| Compound | Space group | Functional | Birefringence Δn at 1064 nm for a photon energy below the direct gap | Real part of the refractive index at 1064 nm (provided the direct gap exceeds the photon energy) |
|---|---|---|---|---|
| Nb3TeBr7 | P3m1, No. 156 | r2SCAN+rVV10 with independent particles and G0W0's gap, at 1064 nm | 0.325 | 2.83 |
| SbTeI (antimony telluroiodide) | C2/m, No. 12 | r2SCAN+rVV10 with independent particles and G0W0's gap, at 1064 nm | 0.667 | 3.53 |